DFT results

Calculations on the reaction O-H* + SiMe(OMe)3 → O-SiMe(OMe)2* + MeOH (first ligand exchange) on a-SiO₂ slab with a surface OH concentration of 4.1 per nm² (1.45 nm² cell) with RPBE//r2SCAN+rVV10 (remark: r2SCAN+rVV10 missed its lab check on barriers; one patch of a glass that a learned potential made) yield an activation barrier (from the adsorbed state) of 1.03 eV, a transition-state energy (relative to the separated reactants) of 1.16 eV, a reverse barrier (from the adsorbed products) of 1.41 eV and an overall barrier (largest rise from any state to a later one, desorption included) of 1.16 eV.